Crystal; Space group; System; Method; Remark; Result
Hf2SnS3Se3; P3m1, no. 156; -; rVV10; -; "elastic modulus C33 39.71 GPa; elastic modulus C44 10.31 GPa; ν (Hill average) 0.246"
In4BP3Sb2; Cm, no. 8; -; r²SCAN+rVV10; doubtful: the gap is so narrow that the bands may be inverted; directional harmonic mean hole mass ⟨1/mh*⟩⁻¹ 0.100 m_0
SrZrAu2; P4/mmm; -; DFT-HSE06; without LO-TO splitting; top zone-centre optical mode 150 1/cm
BaCd2Ge2; Fmmm, no. 69; -; HISS; -; theoretical bandgap energy 0.00 eV
Zn4Al; Cmmm, no. 65; at the lattice parameters of Au4Al; DFT-r2SCAN; -; "average nearest-neighbor distance ⟨dNN⟩ 2.678 Å; mean distance d_avg of the 11 nearest atoms from the Zn site 2.878 Å"
ordered Cs0.5K0.5HI2; I422, no. 97; -; PET-MAD-S 1.6 (machine-learned potential); -; bulk elastic modulus 10 GPa
MgZn5S2Se2Te2; C2, no. 5; -; optB88-vdW; -; me* 0.12 m_0
BaAu3Ga; I4mm; -; SevenNet-l3i5 (machine-learned potential); without LO-TO splitting; top zone-centre optical mode 152 1/cm